Calculated properties

Within DFT (PBE), ordered Hf0.25Zr0.75O2 in No. 115 (-1.5% biaxial strain in the (001) plane) is found to have a perpendicular strain ε⊥ along the (001) normal of 0.698 %.
GeSi3 in R3m was studied in SevenNet-l3i5 (machine-learned potential), where its lowest optical phonon frequency at Γ (imaginary shown as negative) equals 111.4 1/cm.
A 2D slab of Bi2CdTe4 was studied in r2SCAN meta-GGA, where its calculated min. direct gap equals 1.363 eV.
Within DFT-LDA, marcasite ruthenium diphosphide (+2% uniaxial strain along [100]) (remark: without LO-TO splitting) is found to have a top zone-centre optical mode of 508 1/cm.